Computed values

## CoPt3Ni3 (space group Imm2), on the lattice of CoAu3Ni3
PBEsol results
density of states N(E) averaged over approximately E$_F$ ± 0.2 eV: 1.407 states/eV per atom
spin polarization ratio near the Fermi energy: -56.18 %
highest spin moment of any atom: 1.980 μB

## Ge$_4$SSe$_2$Te (space group P4/mmm, No. 123)
PET-MAD-S 1.6 (machine-learned potential) results
min. optical phonon freq. at Γ (imag. as negative): -149.9 1/cm

## AgAl$_2$S$_4$ (silver aluminum sulfide) (space group P$\bar{4}$2m, No. 111), biaxial ε$_∥$ = +1.5%, (001) plane
r2SCAN+D3(BJ)-ATM results
density of states N(E) averaged over approximately E$_F$ ± 0.2 eV: 0.649 states/eV per atom
strain-induced change in total energy: 2.893 meV per atom
average in-plane stress (tensile positive): 1.293 GPa

## Sc3Si (space group Pm-3m)
HSE06 results
calculated bandgap: 0.00 eV

## C$_3$Ge$_4$Mo$_6$Pb (space group R3m, No. 160)
PBEsol results
average volume per atom: 15.2 Å3/atom

## Ti-Pt-Ni compound Ti$_2$Pt$_3$Ni$_3$ (space group Pmmm, No. 47), +0.5% axial strain in the [010] direction
PBEsol results
average volume per atom: 13.1 Å3/atom

## Te4As3PO2 (space group Cm)
HSE06+D3(BJ) results
calculated bandgap: 0.79 eV

## W-Ru-Co compound W$_2$Ru$_5$Co (space group Amm2, No. 38)
r2SCAN results
density of states N(E) averaged over approximately E$_F$ ± 0.2 eV: 0.841 states/eV per atom
VRH shear modulus G: 175.1 GPa
Young's modulus E in the Hill approximation: 445.9 GPa
VRH Poisson's ratio: 0.273
polycrystalline P-wave velocity: 6.287 km s⁻¹
speed of sound (shear waves, polycrystal): 3.513 km s⁻¹

## V$_5$Ge$_3$ (vanadium germanide) (space group P6$_3$/mcm, No. 193), -1% axial strain in the [1$\bar{1}$00] direction
r2SCAN results
remark: doubtful
density of states N(E) averaged over approximately E$_F$ ± 0.4 eV: 0.692 states/eV per atom
spin polarization ratio near the Fermi energy: 12.68 %
highest spin moment of any atom: 1.102 μB
strain-induced change in total energy: 1.090 meV per atom
uniaxial stress σ (positive in tension): -2.428 GPa

## Br$_6$IRb (space group P$\bar{1}$, No. 2)
MGGAC results
remark: doubtful
reciprocal of the direction-averaged inverse hole effective mass: 1.460 m₀

## CFO$_3$RbZn (space group P$\bar{6}$m2, No. 187)
SevenNet-0 (machine-learned potential) results
average volume per atom: 13.8 Å3/atom

## B$_2$NP (space group Pm, No. 6)
r2SCAN+rVV10 results
formation enthalpy: -0.33 eV per atom

## Pt$_5$ZnSi (platinum zinc silicide) (space group P4/mmm, No. 123)
r2SCAN results
VRH shear modulus G: 79.44 GPa
Young's modulus E in the Hill approximation: 213.5 GPa
C$_{11}$: 313.1 GPa
C$_{12}$: 208.8 GPa
C$_{13}$: 175.5 GPa
C$_{33}$: 304.8 GPa

## Co-Pt-Cu-Al compound CoPtCuAl$_5$ (space group P4mm, No. 99)
PBEsol results
R at 589 nm: 69.80 %
RI at 589 nm: 2.389
extinction coefficient κ (λ = 589 nm): 4.489
extinction coefficient κ (λ = 193 nm): 1.974

## Ta-W-Co compound TaWCo$_6$ (space group Pmm2, No. 25), biaxial ε$_∥$ = -1%, (001) plane
r2SCAN results
calculated bandgap: 0.00 eV

## PdAu2AgIn2 (space group R3m)
PET-OMat-S (machine-learned potential) results
min. optical phonon freq. at Γ (imag. as negative): 48.37 1/cm

## CaAl$_2$Sb (calcium aluminum antimonide) (space group P4/mmm, No. 123)
rev-vdW-DF2 results
remark: doubtful
mean Fermi speed: 6.907 10⁵ m/s

## Pd-Zn compound Pd$_2$Zn$_3$ (space group P$\bar{3}$m1, No. 164)
r2SCAN results
density of states N(E) averaged over approximately E$_F$ ± 0.2 eV: 0.352 states/eV per atom

## Ti-Re-Al compound Ti$_3$Re$_8$Al (space group P3m1, No. 156), biaxial ε$_∥$ = -3%, (0001) plane
r2SCAN results
average volume per atom: 15.5 Å3/atom

## C$_2$Nb$_3$P$_2$Sc (space group P3m1, No. 156), -0.5% axial strain in the [1$\bar{1}$00] direction
SG4 results
calculated bandgap: 0.00 eV

## Ba2Fe2OSe2H2 (space group I4/mmm)
CHGNet 0.3.0 (machine-learned potential) results
C$_{44}$: 19.47 GPa
VRH Poisson's ratio: 0.340
polycrystalline P-wave velocity: 3.715 km s⁻¹
speed of sound (shear waves, polycrystal): 1.831 km s⁻¹
elastic-constant Debye temperature T$_D$: 227.9 K

## TiAlMo5 (space group Fmm2)
PBEsol results
average volume per atom: 15.3 Å3/atom

## CsIO$_3$ (space group R3m, No. 160), biaxial ε$_∥$ = -0.8%, (0001) plane
PBEsol results
remark: without LO-TO splitting
highest optical phonon frequency at Γ: 703 1/cm

## C$_4$Cl$_3$CoO$_4$Si (space group R3, No. 146)
PBEsol0 results
calculated bandgap: 6.17 eV